Simulation summary

Calculations on an O atom (bonded to 2 In and 1 Ga; 3.99 Å from the defect) at interstitial H (charge +1; as a hydroxyl; nearest metals Ga at 2.5 Å, Ga at 2.5 Å, In at 2.8 Å, In at 2.8 Å and Ga at 3.2 Å) in InGaZnO$_{4}$ (amorphous) with LAK on r2SCAN geometries (remark: such values missed their lab check; a learned potential made the glass; includes a lasting rearrangement of the glass) yield a ¹⁷O quadrupolar coupling constant C_Q of 4.85 MHz. With PW6B95-D3(BJ)//ωB97X-D3(BJ), we obtain for the protonolysis reaction SiHI$_{2}$N(CH$_{3}$)$_{2}$(g) + HI(g) → SiI$_{3}$N(CH$_{3}$)$_{2}$(g) + H$_{2}$(g) (remark: the same calculation in ωB97M-V missed its lab check on activation energies) an activation enthalpy at 298 K relative to the separated reactants on the singlet surface of 131.8 kJ/mol. With RPBE on r2SCAN+rVV10 geometries, we obtain for Sr single atom on defective free-standing 1H-MoSe$_{2}$ monolayer with one missing Mo atom (remark: the same calculation in r2SCAN+rVV10 missed its lab check) a depth of the deepest binding site below the free-atom energy (positive if bound) of 3.61 eV, a ΔE$_{TS}$ for atom permeation, referenced to the gas-phase atom of -2.20 eV, a ΔE$_{min}$ (ref. adatom on pristine sheet) of -3.20 eV and an energy relative to an adatom on the pristine sheet at the transition state for passing through of -1.79 eV. Calculations on a chlorine substitutional on oxygen in monoclinic O$_{2}$Zr (space group P2$_{1}$/c) (on the 4e site with 3 Zr + 1 O neighbours at a mean 2.21 Å, with the pure elements as reservoirs) with HSE06 (remark: a lower state may be missing; not checked against measurements) yield a charge-state -1 formation energy (E$_{F}$ at the VB maximum) of 10.88 eV. Calculations on Ge migration by the vacancy mechanism in Pd2Si (space group P-62m) (on Pd's site, paired with a vacancy of Pd, rich limits set by the pure elements or spontaneous vacancies, ignoring other compounds) with optB86b-vdW on r2SCAN geometries (remark: the same calculation in r2SCAN missed its lab check; diffusion in real samples may be far faster) yield a Pd-rich activation energy for diffusion via equilibrium vacancies of 2.40 eV and a Si-rich activation energy for diffusion via equilibrium vacancies of 1.39 eV. With HSE06, we obtain for substitutional N on the O site near the interface of SiO$_{2}$ on the polar faces of GaN (1.3 Å into the amorphous SiO2 from interface 1, the Ga face, (0001), of GaN against SiO2, at a site bonded to 1 Ga + 1 Si) (remark: one site in one model; this method missed its lab check) a one third of the trace of the 14N hyperfine tensor A, atom with the most spin, charge state +1 of 27.2 MHz. Calculations on a carbon substitutional on oxygen next to an arsenic substitutional on silicon in α-quartz O$_{2}$Si (space group P3$_{2}$21) (in its lowest form at each charge) with DD-r2SCAN (remark: not checked against measurements) yield a relaxation volume in charge state 0 of 27.9 Å^3. With r2SCAN, we obtain for an O atom (bonded to 2 Ga and 1 Zn; 3.00 Å from the defect) at an O vacancy (charge 0; the missing O was bonded to 2 Ga and 1 Zn; nearest metals Ga at 1.4 Å, Ga at 1.7 Å, Zn at 2.1 Å, Ga at 3.5 Å and Ga at 3.8 Å) in amorphous gallium zinc oxide with an atomic Ga:Zn ratio of 2:1 (remark: not checked against measurements; a learned potential made the glass; with the core hole its sign may differ) an initial-state O 1s core-level binding energy shift relative to the O average in the defect-free film of -0.35 eV and an initial-state O 1s core-level binding energy shift relative to the same atom in the defect-free structure of -0.06 eV. With LAK on r2SCAN geometries, we obtain for an O atom (bonded to 1 In and 3 Zn at 1.90 to 2.16 Å) in amorphous In-Zn oxide (In:Zn = 1:3) (defect-free, quenched sample 7) (remark: such values missed their lab check; a learned potential made the glass) a ¹⁷O quadrupolar coupling constant C_Q of 3.32 MHz. With r2SCAN, we obtain for cubic AlNi (space group Pm-3m) (in shear on (112) along [11-1], other stresses relaxed) a normal strain ε$_{n}$ across the shear plane at γ = 1.4% of -0.3 %, a normal strain ε$_{n}$ across the shear plane at γ = 3.5% of -0.6 %, a normal strain ε$_{n}$ across the shear plane at γ = 7% of -1.1 % and a normal strain ε$_{n}$ across the shear plane at γ = 10.5% of -1.4 %. With PW6B95-D3(BJ)//ωB97X-D3(BJ), we obtain for the vapor-phase conversion of SiH$_{2}$(OCH$_{3}$)$_{2}$ and AlH$_{3}$ into SiH$_{3}$OCH$_{3}$ and AlH$_{2}$(CH$_{3}$O) by exchange of ligands (remark: not checked against measurements; the saddle lies below the separated products) an activation enthalpy at 298 K relative to the separated reactants on the singlet surface of -59.5 kJ/mol. With B3LYP-D4/C-PCM, we obtain for the Ge-Ge bond-breaking step in germanium etching by aqueous F⁻ (cluster model GeH$_{2}$(GeH$_{3}$)-GeH$_{3}$) (1 further explicit water, etchant at 1 mol/L, direct path with no adduct) (remark: this method missed its lab check; with so few waters the barrier may be far off; ωB97M-V's barriers for Ge and SiGe are far above those from measured etch rates) a Gibbs free energy rise ΔG (25 °C, between the two barrier-defining points of ωB97M-V) of 133.3 kJ/mol. With DD-PBE0 on HSE06 geometries, we obtain for a zirconium vacancy next to a phosphorus substitutional on silicon in tetragonal O$_{4}$SiZr (space group I4$_{1}$/amd) (charge 0, spin 1/2, about C1 symmetry, nucleus: Zr with 8 O at 1.97 to 2.38 Å, 2.38 Å from the atom with the most spin) (remark: this charge is never the stable one; the isotropic part is numerically unsure by about 3 MHz; the isotropic part lacks core polarization) a ⁹¹Zr Fermi contact term A$_{iso}$ of 7.34 MHz. Calculations on V_O near the a-La$_{2}$O$_{3}$/a-SiO$_{2}$ interface (1.6 Å into the amorphous SiO2 from interface 1, at a site bonded to 2 Si) with HSE06 (remark: one site in one model) yield a total spin magnetisation in charge state +1 of 1 Bohr magnetons, a shortest distance between Si atoms on opposite sides of the vacancy, charge state +1 of 3.75 Å and a largest atomic Hirshfeld spin population, on Si, charge state +1 of 0.58 Bohr magnetons. Calculations on the etch step Cl2(g) → 2 Cl (near the surface, with no covalent bond to it), with none of the surface's bonds parted (the first reaction of Cl2 near the C-C dimer bond of (*C)2(*CH)CH) on diamond(100)-(2×1):H, one H on each dimer atom (1.01 nm² cell) with r2SCAN+rVV10 (remark: not checked against measurements) yield an adsorption energy before reaction (negative if bound) of -0.20 eV. Calculations on a Ga atom (with a share of the trapped electrons; neighbours O at 1.84, 1.91 and 1.97 Å; nearest metal Ga at 2.48 Å; 2.69 Å from the defect) at interstitial H (charge -1; as a hydroxyl; nearest metals Ga at 2.4 Å, Ga at 2.5 Å, Ga at 2.5 Å, Ga at 2.7 Å and Ga at 2.9 Å) in amorphous gallium zinc oxide with an atomic Ga:Zn ratio of 5:1 with r2SCAN ΔSCF (remark: not checked against measurements; a learned potential made the glass; metals trap two of the electrons; includes a lasting rearrangement of the glass; without the cell's charged background, about 0.2 eV higher per unit of positive charge) yield a Ga 2p binding energy relative to the average for gallium in the defect-free film of -0.23 eV.